Calculated properties

Q: What does non-SCC DFTB (tight binding) give for alpha-quartz SiO2 [P3221]?
A: The relative total energy (P6222 phase taken as zero) is -3.51 meV atom⁻¹.